amorphous MoO3 with 4.1 OH per nm² (a model of molybdenum's native oxide) versus amorphous SiO2 with 4.1 OH per nm², initial uptake of tricarbonyl(trimethylenemethane)ruthenium after the inhibitor trimethoxy(propyl)silane (100 Pa; a layer with a one-molecule gap in each cell wherever it stays), precursor at 10 Pa | transition-state theory on HSE06-D3(BJ)//r2SCAN+rVV10 (no better than guessing on published processes) (remark: r2SCAN+rVV10 missed its lab check on sticking probabilities; first steps on ideal surfaces, not a film's selectivity; one patch of a glass that a learned potential made; the reference surface relaxed to a lower form; the slab has a lower form; this approach missed its lab check on selectivity; uptake on oxidised Mo is rough) | lg of the uptake rate on surface-oxidised Mo relative to that on SiO2, at 150 °C 2.9